Cs5Nb2S4Br9 (space group Immm) by DFT-PBE => computed direct band gap 1.81 eV
lanthanum nickel hydride (La2Ni5H8) (space group No. 150) by DFT-PBEsol => formation energy -0.4 eV atom⁻¹
lithium manganese copper phosphide (LiMn3CuP3) (space group No. 31) by DFT-r2SCAN => total magnetic moment per atom 0.0 Bohr magnetons per atom
MgPd2Bi intermetallic (space group No. 225) by DFT-PBE => incompressibility 94 GPa
KNOSi (space group No. 29) by DFT-HSE06 => computed bandgap 5.6 eV
CuGeRbS3 (space group No. 17) by r²SCAN+rVV10 => total magnetic moment per atom 0.0 Bohr magnetons per atom
RaThBr6 (space group R-3) by DFT-r2SCAN => density 5.48 g/cm³, energy relative to the most stable decomposition products 53 meV/atom, cohesive energy of the solid 4.06 eV atom⁻¹
CsPO3 (space group Pca21) by r²SCAN+rVV10 => density 3.67 g/cm³, energy relative to the most stable decomposition products 21 meV/atom, cohesive energy of the solid 5.05 eV atom⁻¹
barium beryllium phosphide (Ba2BeP2) (space group No. 72) by DFT-PBE => computed direct band gap 0.65 eV
thallium titanium fluoride (Tl2Ti2F9) (space group No. 1) by r²SCAN+U => density 5.20 g/cm³, energy relative to the most stable decomposition products 51 meV/atom
sodium cobalt oxide (Na2CoO3) (space group No. 36) by r²SCAN+U => density 3.02 g/cm³, energy relative to the most stable decomposition products 64 meV/atom
CeMgF6 (space group Fm-3m) by DFT-r2SCAN => total magnetic moment per atom 0.0 Bohr magnetons per atom
Br2C2N2S (space group No. 11) by r²SCAN+D4 => density 2.67 g/cm³, energy relative to the most stable decomposition products 292 meV/atom
KPb2I5 (space group I4/mcm) by DFT-HSE06 => computed direct band gap 2.66 eV
bismuth copper titanium oxide (Bi2CuTiO6) (space group No. 14) by r²SCAN+U => density 8.50 g/cm³, energy relative to the most stable decomposition products 69 meV/atom
zirconium bismuth nitride (Zr3BiN) (space group No. 63) by DFT-r2SCAN => formation energy -1.0 eV atom⁻¹